| Crystal | Space group | Theory | Result |
|---|---|---|---|
| F9 O3 V4 | P1 | r2SCAN+U | largest on-site spin moment (sphere-integrated) 1.37 μB |
| Cr1 Cu3 F8 | C2 | r2SCAN+U | largest on-site spin moment (sphere-integrated) 2.38 μB |
| Ba6 Ca2 O18 Ru3 Ta1 | P3m1 | r2SCAN meta-GGA | largest on-site spin moment (sphere-integrated) 1.45 μB |
| CaFe2(SeO3)4 | P1 | r2SCAN+U | largest on-site spin moment (sphere-integrated) 4.00 μB |
| Cu1 F6 In1 | C2/m | r2SCAN+rVV10 | largest on-site spin moment (sphere-integrated) 1.22 μB |
| MgMn2Pd3 | P2/m | r2SCAN meta-GGA | largest on-site spin moment (sphere-integrated) 4.15 μB |
| Co1 Ir1 | C2/m | r2SCAN meta-GGA | largest on-site spin moment (sphere-integrated) 1.90 μB |
| Fe2 Mn9 N8 | C2/m | r2SCAN meta-GGA | largest on-site spin moment (sphere-integrated) 3.38 μB |
| Ac1 Ce2 Rb3 Se6 | C2/m | r2SCAN+rVV10 | largest on-site spin moment (sphere-integrated) 1.02 μB |
| Cl6 Tc1 Tl2 | Fm-3m | r2SCAN+rVV10 | largest on-site spin moment (sphere-integrated) 2.02 μB |
| B1 Co2 Ta1 | P21/c | r2SCAN meta-GGA | largest on-site spin moment (sphere-integrated) 1.21 μB; min E(other magnetic orders) − min E(altermagnetic orders) -11 meV per magnetic atom |
| Fe1 O7 P2 Zn1 | P21/c | r2SCAN+U | largest on-site spin moment (sphere-integrated) 3.47 μB; average spin splitting in the highest 1 eV of occupied states 0.002 eV; average spin splitting within 1 eV above the conduction band minimum 0.007 eV; min E(other magnetic orders) − min E(altermagnetic orders) -0.1 meV per magnetic atom |